Computed values

Task: estimate the r2SCAN result for polar orthorhombic (Pca21) HfO2 with C on 1.56% of the anion sites and compensating vacancies on 1.56% of the O sites (fully relaxed (zero stress), Hf32CO62 supercell, single ferroelectric domain, Voigt axes 1 ∥ long lattice vector and 3 ∥ P counted from fluorite) (remark: not checked against measurements).
Answer: stress-form piezoelectric constant (e33) -0.98 C m⁻², stress-form piezoelectric constant (e31) -1.67 C m⁻², stress-form piezoelectric constant (e32) -1.24 C m⁻², stress-form piezoelectric constant (e15) -0.22 C m⁻² and stress-form piezoelectric constant (e24) 0.70 C m⁻²